r²SCAN+rVV10 predicts that a gain peak (mostly the O-H stretch of OH bonded to Si) in the infrared difference spectrum (after less before, reacting groups only, field normal to the surface, 20 cm-1 line width) of the step O-H* + SiMe3(OMe) → O-SiMe2(OMe)* + CH4 on Q³ α-cristobalite SiO$_2$(101) surface (4.9 SiOH nm⁻²) (1.6 nm² per periodic cell) (remark: not checked against measurements; the product may have lower forms) has an IR intensity increase ΔI per cell, as one line of the same peak height of 1.9 km/mol.